Ni₈PtY₃ (R3m) was studied in r2SCAN, where its total spin magnetic moment with spin-orbit coupling equals 1.56 μB per formula unit.

Within r2SCAN, BaGa₄Pt₃ (P4/mmm) is found to have a bare conduction-electron plasma energy E_p of 5.32 eV, a minimum unscreened plasma energy over polarizations of 3.61 eV, a lowest plasmon energy ħω_pl of 12.64 eV, a quasi-static Q_LSPR (−ε_1/ε_2) at 633 nm of 0.52, a solar absorptivity of the opaque material of 33 % and a luminous transmittance of a 10 nm thick film of 29 %.

F₄MnV (P2₁/c) was studied in HSE06, where its calculated minimum direct band gap equals 3.26 eV.

Ca₂Ir₉La (R3̄m) was studied in r2SCAN, where its worst-axis resistivity scaling figure of merit ρ_0 × λ equals 21.1 ×10⁻¹⁶ Ω m².

Within r2SCAN, As₄HfSc₂Zr (P2/m) is found to have an imaginary part of the interband dielectric function at 3 eV of 11 and an imaginary part of the interband dielectric function at 5 eV of 11.

BCo₂RuSc (P4/mmm) was studied in r2SCAN, where its bare plasma frequency ω_pl equals 2.71 eV, its rms band velocity at the Fermi level equals 3.05 ×10⁵ m/s, its product of resistivity and mean free path equals 23.0 ×10⁻¹⁶ Ω m², its ω_p,min equals 2.59 eV, its max. plasma freq. equals 2.94 eV and its ρ × λ (best axis) equals 19.7 ×10⁻¹⁶ Ω m².

Cu₃F₃MoO₃ (R3) was studied in r2SCAN (remark: elastically unstable), where its volumetric mass density equals 5.44 g/cc.

C₂₂H₂₄Cl₄Cu₂N₆S₂ (P1̄) was studied in r2SCAN+rVV10 shifted to the HSE06 gap, where its refractive index at 589 nm in a direction 53° from the a axis equals 1.72, its refractive index for 589 nm light polarised at an angle of 20° to the b-axis equals 1.80 and its refractive index at 25° from [001] at a wavelength of 589 nm equals 1.83.

La3Mg3IrAu2 (P-62m) was studied in r2SCAN, where its average Bader volume per La atom equals 24.3 Å³, its average Bader volume per Mg atom equals 8.6 Å³, its average Bader volume per Ir atom equals 45.8 Å³ and its average Bader volume per Au atom equals 38.3 Å³.

GeNiPt₂ (P4/mmm) was studied in r2SCAN, where its net spin moment equals 0.00 μB/atom.

Y4PdSe3 (Cmmm) was studied in r2SCAN, where its formation energy per atom equals -1.73 eV atom⁻¹.

Within r2SCAN, C₂PSbZr₄ (P6̄m2) is found to have a bare conduction-electron plasma energy E_p of 3.15 eV, a minimum unscreened plasma energy over polarizations of 1.36 eV, a lowest plasmon energy ħω_pl of 18.63 eV, a quasi-static Q_LSPR (−ε_1/ε_2) at 633 nm of 0.14, a solar absorptivity of the opaque material of 44 % and a luminous transmittance of a 10 nm thick film of 32 %.

Within r2SCAN, CuNbV (P2₁/m) is found to have a logarithmic volume derivative of the magnetic moment of 7.76 and a K of 162 GPa.

Within HSE06, CoCuNi₂ (R3m) is found to have a calculated bandgap E_g for a single spin orientation of 0.56 eV.

Cu₄Sn₄Zr₃ (I4̄2m) was studied in r2SCAN, where its imaginary part of the interband dielectric function at 3 eV equals 14 and its imaginary part of the interband dielectric function at 5 eV equals 11.

HfIn₄Ti₃ (Pmma) was studied in r2SCAN, where its DOS at E_F with SOC equals 0.62 per eV per atom.